Computed values

α-cristobalite SiO2(101) with 4.9 single silanols per nm², bis(ethylcyclopentadienyl)ruthenium adsorbed on a full inhibitor layer of (dimethylamino)trimethylsilane (bound by SiMe3(NMe2) + H* → SiC3H9* + C2H7N; 2.5 per nm²), less one molecule per cell,, 1.63 nm² cell by transition-state theory on ωB97M-V//r2SCAN+rVV10 (remark: not checked against measurements; with estimated vibrations) => k$_B$ T² d ln k$_{des}$/dT for molecular desorption at 250 °C 0.82 eV, base-10 logarithm of the rate constant for desorption of the intact molecule in s⁻¹ at 150 °C 8.4, base-10 logarithm of the rate constant for desorption of the intact molecule in s⁻¹ at 250 °C 10.3, base-10 logarithm of the rate constant for desorption of the intact molecule in s⁻¹ at 350 °C 11.6
a-TiO$_2$ slab with 4.1 surface OH per nm², tetrakis(dimethylamido)hafnium adsorbed on a full inhibitor layer of butanethiol (bound by BuSH + OH* → C4H9S* + H2O; 2.7 per nm²), 1.46 nm² cell by transition-state theory on optB88-vdW//r2SCAN+rVV10 (remark: not checked against measurements; one patch of a glass that a learned potential made; with estimated vibrations) => k$_B$ T² d ln k$_{des}$/dT for molecular desorption at 250 °C 1.94 eV, base-10 logarithm of the rate constant for desorption of the intact molecule in s⁻¹ at 150 °C -0.2, base-10 logarithm of the rate constant for desorption of the intact molecule in s⁻¹ at 250 °C 4.2, base-10 logarithm of the rate constant for desorption of the intact molecule in s⁻¹ at 350 °C 7.2
a-Al$_2$O$_3$ slab with 7.2 surface OH per nm², W(CO)6 adsorbed, 1.11 nm² cell by transition-state theory on r2SCAN+rVV10 (remark: not checked against measurements; includes a surface proton's move; one patch of a glass that a learned potential made; the slab has a lower form) => k$_B$ T² d ln k$_{des}$/dT for molecular desorption at 250 °C 0.69 eV, log10 of the prefactor of molecular desorption in s⁻¹ at 250 °C 17.3, base-10 logarithm of the rate constant for desorption of the intact molecule in s⁻¹ at 150 °C 9.0, base-10 logarithm of the rate constant for desorption of the intact molecule in s⁻¹ at 250 °C 10.6, base-10 logarithm of the rate constant for desorption of the intact molecule in s⁻¹ at 350 °C 11.7, base-10 logarithm of the rate constant for desorption of the intact molecule in s⁻¹ at 450 °C 12.4
amorphous WO3 with 4.1 OH per nm² (a model of tungsten's native oxide), bis(tert-butylimido)bis(dimethylamido)molybdenum adsorbed, 1.46 nm² cell by transition-state theory on HSE06-D3(BJ)//r2SCAN+rVV10 (remark: not checked against measurements; one patch of a glass that a learned potential made) => k$_B$ T² d ln k$_{des}$/dT for molecular desorption at 250 °C 1.15 eV, base-10 logarithm of the rate constant for desorption of the intact molecule in s⁻¹ at 150 °C 8.0, base-10 logarithm of the rate constant for desorption of the intact molecule in s⁻¹ at 250 °C 10.7, base-10 logarithm of the rate constant for desorption of the intact molecule in s⁻¹ at 350 °C 12.4